- chalcopyrite ZnSiP2 (space group I-42d), Ni substituting for Zn, 1 in 8: PBEsol+SOC (remark: doubtful: the moment doesn't fit the electron count, so bands are partly filled on this k-mesh) M_tot per cell 1.33 Bohr magnetons, maximum local spin moment 0.582 Bohr magnetons, highest atom-resolved orbital moment m_L in absolute value 0.072 Bohr magnetons
- SnZn₂GeAs₄ (space group I4̄), (100) slab, film thickness 11.5 Å: HSE mean NN distance 2.451 Å, geometric slab thickness excluding atomic radii 11.77 Å, shortest interatomic contact 2.337 Å
- ordered Ta₀.₅Nb₀.₅ (space group Fd3̄m), niobium-site titanium (TiNb), 1 of 16 replaced: SevenNet-0 (machine-learned potential) energy of substitution 0.06 eV
- hafnium aluminum germanide Hf₄AlGe₇ (space group C2), neutral hafnium antisite on the aluminum site (HfAl), 48-atom simulation cell, with respect to the elemental phases: HSE (remark: doubtful: it includes the strain energy of another functional's geometry) defect formation enthalpy ΔH_f 1.57 eV
- calcium magnesium phosphide CaMg₅P₄ (space group P3̄m1): PET-MAD-S 1.6+D3(BJ) (machine-learned potential) (remark: without LO-TO splitting) ω_max(Γ) 369 cm⁻¹
- cesium rhodium fluoride Cs₂RhF₆ (space group P3̄m1): OFR2 (remark: doubtful: it includes the strain energy of another functional's geometry) ΔH_f -2.27 eV per atom
- Ga₈N₃As₄Sb (space group P3m1): LDA DOS near E_F (about ±0.4 eV) 0.127 states/eV per atom
- ZrS₂ (zirconium(IV) sulfide), zirconium-site vanadium in a sheet, V doping level: 6.25%: HISS M_tot per cell 1 Bohr magnetons, maximum local spin moment 1.073 Bohr magnetons
- BaCaIrGa intermetallic (space group R3m), neutral calcium antisite on the barium site (CaBa), 28-atom simulation cell, with respect to the elemental phases: GGA-PBEsol defect formation enthalpy ΔH_f -0.11 eV
- Zn₃HgSTe₃ (space group Amm2), neutral missing tellurium atom (VTe) (next to 4 Zn), 32-atom supercell: HSE calculated largest energy gap near the Fermi level 0.884 eV, calculated E_gap (HOMO-LUMO) 0.884 eV
- Ir3Si (space group I4/mcm), Hf substituting for Ir (13-fold site), 1 in 24: r²SCAN+SOC (remark: doubtful: it includes the strain energy of another functional's geometry) energy of substitution -1.57 eV
- niobium vanadium oxide Nb₂VO₆ (space group C2/m): rSCAN maximum local spin moment 2.613 Bohr magnetons
- BaSiTe₃ (space group P1̄), (100) slab, film thickness 22.6 Å: r²SCAN mean NN distance 2.704 Å, geometric slab thickness excluding atomic radii 20.68 Å, shortest interatomic contact 2.464 Å
- CoSb2-type iridium pernitride: MACE-MPA-0 (machine-learned potential) (remark: doubtful) average volume per atom 9.3 Å^3/atom
- BaMo6Te8 (space group R-3), neutral Te vacancy (4-fold site), 30-atom cell: MS-PBEl (remark: doubtful: the average over energy may be far from the value at the Fermi level itself, and can even change the other way) DOS near E_F (about ±0.4 eV) 0.340 states/eV per atom
- niobium palladium antimonide Nb₂Pd₉Sb (space group P4/mmm), neutral antimony antisite on the palladium site (SbPd) (site 1 of 4), 24-atom supercell: r²SCAN average outward breathing displacement of the defect's nearest neighbours 0.024 Å, largest host-atom relaxation distance 0.042 Å
- Sr₆Pt₂Au intermetallic (space group P3̄1m), (112̄0) slab, film thickness 14.8 Å: HISS (remark: doubtful) DOS near E_F (about ±0.2 eV) 0.432 states/eV per atom
- Ti3AsSe3 (space group P63/m), (0001) surface, 5.3 Å film: GGA-PBEsol DOS near E_F (about ±0.2 eV) 0.895 states/eV per atom
- magnesium cadmium tin oxide Mg₃CdSn₂O₈ (space group Pm): SevenNet-l3i5 (machine-learned potential) incompressibility 117 GPa
- SrRh₂Zn intermetallic, (112̄0)-oriented film, approximately 11 Å thick, indexed in the ordered unit cell, with Co on the outermost Rh sites: HISS electron work function 3.35 eV
- La₂PtAl intermetallic (space group R3m): MACE-MPA-0 (machine-learned potential) average volume per atom 25.3 Å^3/atom
- zinc aluminum gallium selenide Zn₂Al₃GaSe₈ (space group R3̄m): GGA-PBEsol isotropic shear modulus μ (Hill approximation) 34.06 GPa, Young's modulus E in the Hill approximation 88.50 GPa, mixing energy relative to ZnGa₂Se₄ and ZnAl₂Se₄ in the Fd3̄m structure 0.689 meV atom⁻¹, Poisson's ratio ν_H in the Hill approximation 0.299, longitudinal wave velocity of the polycrystalline aggregate 4.819 km/s, polycrystalline transverse sound velocity 2.579 km/s
- hafnium platinum aluminum antimonide Hf₂Pt₂AlSb (space group I4̄2d): N12 CBM effective mass 0.72 m_e
- Nb4VC2N3 (space group Amm2), neutral V vacancy, 50-atom cell: GGA-PBEsol DOS near E_F (about ±0.4 eV) 0.458 states/eV per atom
- ordered Ba₀.₇₅Sr₀.₂₅ (space group P6̄m2), (112̄0) slab, film thickness 6.4 Å: r²SCAN DOS near E_F (about ±0.2 eV) 1.713 states/eV per atom
- thallium palladium copper fluoride Tl₂PdCuF₆ (space group I4/mmm), neutral native fluorine interstitial (Fᵢ), 30-atom supercell: GGA-PBEsol (remark: doubtful: the average over energy may be far from the value at the Fermi level itself, and can even change the other way) DOS near E_F (about ±0.4 eV) 0.332 states/eV per atom
- Ag₂PO₄ (space group Fddd), (001) slab, film thickness 14.8 Å: SOGGA electron work function 6.93 eV
- calcium tin telluride Ca₂SnTe₃ (space group Immm), tin-site bismuth (BiSn), Bi doping level: 11.1%: GGA-PBEsol a-axis lattice constant 4.456 Å, lattice parameter c 13.42 Å, ΔV_atom/V_atom 0.254 %
- BiTeO4 (space group P1), Sb substituting for Bi (site 3 of 3), 1 in 8: r²SCAN energy of substitution 0.06 eV
- Sr₂CuGa intermetallic (space group R3m), strontium-site zirconium (ZrSr) (site 1 of 2), 1 of 14 replaced: PET-MAD-S 1.6 (machine-learned potential) energy of substitution 0.94 eV
- RuCo₂Ni₃Al₆ intermetallic (space group Pmm2): r²SCAN (remark: doubtful) maximum local spin moment 0.914 Bohr magnetons
- ordered Sn₀.₂₅Ge₀.₇₅ (space group Imm2), (110) slab, 11.9 Å film with H-terminated surfaces: GGA-PBEsol electron affinity 3.92 eV